DFT results

formula  space group  case  theory  isotopic shift in harmonic frequency when the defect's ¹⁶O is replaced by ¹⁸O [cm⁻¹]
diamond cubic Si  Fd-3m  O on a lattice site, charge 0, C2v symmetry, local vibrational mode: the highest of 2, an asymmetric Si-O-Si stretch  DFT (r2SCAN)  -37.4